## BaBi2F12 [P-1]
HSE06+D3(BJ) results
average electron effective mass: 0.93 mₑ

## LiH3S2 [C2/m]
SG4 results
average electron effective mass: 0.53 mₑ

## Sn2GeBr6 [P-31m]
vdW-DF3-opt1 results
average electron effective mass: 0.36 mₑ

## WMoS2Te2 [Pm]
LDA results
remark: doubtful
average electron effective mass: 0.46 mₑ